DFT results

Crystal; Symmetry; System; Functional; Remark; Result; experimental value
VScO₃; #62; -; DFT-HSE06; -; "largest site-resolved magnetic moment 1.51 μ_B; magnetization 0.00 T; ferromagnetic stabilization energy relative to the lowest competing magnetic order -2 meV per magnetic atom"; -
HfNb14O33; P-4m2; (101) surface; DFT-r2SCAN; -; E_surf 1.0 J m⁻²; -
Cu3Hg2Ga3Ge4Te16; P-4; -; AMSET without the carriers' screening of phonons (r2SCAN's bands fitted to HSE06's, with spin-orbit coupling); -; "μe (AMSET, 600 K) 26 cm²/(V s); n-type PF_max at 600 K calculated with AMSET 12.4 μW/(cm K²); AMSET-predicted Seebeck coefficient α at 600 K for 10¹⁹ cm⁻³ electron doping -389 μV/K; zT_max (n-type, 600 K, assumed κ_lat) 0.56; AMSET electron mobility along the second-best axis at 600 K 35 cm²/(V s); inverse electron lifetime due to polar phonons in the impurity-free crystal at 600 K 79.6 per ps"; -
SnHfO₃; #167; nonmagnetic calculation; DFT-HSE06; -; ΔHf -2.4 eV atom⁻¹; -
Ir₃RhSb₄Se₄; #146; -; r2SCAN with the gap of HSE06, with independent particles; -; "thin-film extinction coefficient (k) at λ = 365 nm 2.51; refractive index n of the film at 365 nm 4.10"; -
BiTeI; #166; -; DFT-HSE06; -; computed lowest direct bandgap 1.56 eV; BiTeI (P-3m1): band gap 0.38 eV
Be₂Pt₂Ca; #139; -; DFT-r2SCAN; -; "G-modulus 64.4 GPa; Young's modulus (Y) 157 GPa"; -
BeSiO₃; #72; -; DFT-HSE06; -; computed electronic band gap 7.5 eV; -
(100)-oriented TaTlO₃ surface; #14; -; DFT-r2SCAN; -; E_surf 0.2 J m⁻²; -
(011̄5)-oriented Nb₂Ti₃Sr₄O₁₅ surface; #166; -; DFT-r2SCAN; -; E_surf 1.1 J m⁻²; -
CuBaSbF; #129; -; r2SCAN+rVV10; -; computed electronic band gap 0.0 eV; -
Ta₇Hf₅C₈; #160; -; DFT-r2SCAN; -; B0 250 GPa; -
Zn₂SrBaO₄; #38; -; DFT-r2SCAN; -; computed lowest direct bandgap 2.75 eV; -
beta-Ga₂Se₃; #9; -; r2SCANh; -; "computed lowest direct bandgap 2.21 eV; bandgap calculated with spin–orbit coupling (SOC) 2.16 eV; crystal density 4.98 g/cm^3; energy above the convex hull of competing phases -22 meV atom⁻¹"; band gap 1.98 eV (β, 300 K, electrical), band gap 2.04 eV (β, 77 K, indirect, electroabsorption)
WCu₂O₄; #2; -; DFT-r2SCAN; -; "largest principal value of the r2SCAN BTE lattice thermal conductivity tensor at 300 K 1.67 W/(m K); Tr(κL)/3 of the isotopically pure material at 300 K (BTE, r2SCAN functional) 1.20 W/(m K); r2SCAN BTE 4ph share of heat-carrying phonon scattering at T = 300 K 18.2 %; mean free path above which phonons carry half of the heat at 300 K (Boltzmann transport, r²SCAN) 8.1 nm; r2SCAN-BTE κl ∥ a at 300 K 1.57 W/(m K); component of the lattice thermal conductivity tensor along b at 300 K (DFT-r2SCAN, BTE) 0.93 W/(m K)"; -
chernovite (YAsO₄); -; -; Slack's formula on r2SCAN's elastic constants; -; κL (Slack, 300 K) 5.9 W/(m K); -
AlNaTe₂; #140; -; r2SCAN+rVV10; -; "crystal density 4.42 g/cm^3; energy above the convex hull of competing phases -5 meV atom⁻¹; atomization energy per atom 3.28 eV atom⁻¹"; -
MgAl3ON3; Pmn21; -; DFT-HSE06; -; "computed lowest direct bandgap 4.60 eV; crystal density 3.13 g/cm^3; energy above the convex hull of competing phases 129 meV atom⁻¹"; -
(101)-oriented KSbP₂S₆ surface; #4; -; r2SCAN+rVV10; -; E_surf 0.3 J m⁻²; -
Ti3VMoC5; R3m; -; DFT-r2SCAN; -; ΔHf -0.7 eV atom⁻¹; -
Bi2Ti2O7; P32; -; r2SCANh; -; static k value 114; Bi2Ti2O7 (Fd-3m): static permittivity 104
Al8C5S2; P-3m1; -; rev-vdW-DF2; -; total magnetic moment per atom 0.0 μ_B/atom; -
ErTaO4; P2/c; -; DFT-r2SCAN; 4f moments left out; total magnetic moment per atom 0.0 μ_B/atom; -
(010)-oriented Ti₅HfO₁₂ surface; #65; -; DFT-r2SCAN; -; E_surf 0.7 J m⁻²; -